Computed values

Crystal, Symmetry, System, Theory, Remark, Result
titanite-type CaGe2O5, C2/c, -2% uniaxial strain along [010], LDA, -, "energy relative to the unstrained cell 3.774 meV/atom; uniaxial stress, positive in tension -5.481 GPa"
cubic TaC, -, +1.6% biaxial strain in the (110) plane, r2SCAN+SOC, doubtful, energy relative to the unstrained cell 11.50 meV/atom
h-BN, P63/mmc, +1.5% shear strain between [1-100] and [0001], rVV10, -, energy relative to the unstrained cell 0.049 meV/atom; shear stress 0.072 GPa
ordered Sc0.5In0.5N, Pmmn, -1% uniaxial strain along [001], PET-OMAD-S (machine-learned potential), -, "energy relative to the unstrained cell 1.093 meV/atom; uniaxial stress, positive in tension -2.933 GPa"
pyrochlore Sc2Si2O7, Fd-3m, "-3% biaxial strain in the (111) plane, other dimensions held", rigid-ion Morse (force field), -, "energy relative to the unstrained cell 30.56 meV/atom; mean in-plane stress, positive in tension -18.44 GPa"
MoSnO4, P2_13, +1.5% biaxial strain in the (001) plane, r2SCAN+SOC, -, "energy relative to the unstrained cell 0.967 meV/atom; mean in-plane stress, positive in tension 0.584 GPa"
zincblende CdS, -, +1.6% uniaxial strain along [111], PET-OMat-S (machine-learned potential), -, "energy relative to the unstrained cell 1.443 meV/atom; uniaxial stress, positive in tension 1.099 GPa"
ilmenite-type LiNbO3, -, "+1% biaxial strain in the (0001) plane, other dimensions held", PBEsol, -, "energy relative to the unstrained cell 2.207 meV/atom; mean in-plane stress, positive in tension 3.138 GPa"
AlBP2, P3m1, -2% uniaxial strain along [11-20], PBEsol+D3(BJ), -, "energy relative to the unstrained cell 3.956 meV/atom; uniaxial stress, positive in tension -3.895 GPa"
Al2CO, P-4m2, +2% biaxial strain in the (001) plane, PET-OMAD-S (machine-learned potential), -, "energy relative to the unstrained cell 3.806 meV/atom; mean in-plane stress, positive in tension 3.213 GPa"
antiperovskite Sr3SnO, Pm-3m, -2.4% biaxial strain in the (001) plane, PBEsol, -, "energy relative to the unstrained cell 11.25 meV/atom; mean in-plane stress, positive in tension -3.007 GPa"
LiNbO3-type ZnGeO3, -, +3.6% shear strain between [1-100] and [11-20], PBEsol, -, energy relative to the unstrained cell 4.361 meV/atom; shear stress 4.054 GPa
KNaMg2Si4O10F2, C2/m, -3% uniaxial strain along [100], PBEsol, -, "energy relative to the unstrained cell 6.813 meV/atom; uniaxial stress, positive in tension -5.863 GPa"
1T-HfS2, P-3m1, "+1.5% biaxial strain in the (0001) plane, other dimensions held", r2SCAN+rVV10, -, "energy relative to the unstrained cell 5.355 meV/atom; mean in-plane stress, positive in tension 2.607 GPa"
YSc5WO12, P1, +2% biaxial strain in the (001) plane, PBEsol, -, "energy relative to the unstrained cell 7.877 meV/atom; mean in-plane stress, positive in tension 5.274 GPa"
Si3Ge2Sn, P3m1, -0.8% uniaxial strain along [0001], GFN1-xTB (tight binding), -, "energy relative to the unstrained cell 0.573 meV/atom; uniaxial stress, positive in tension -0.953 GPa"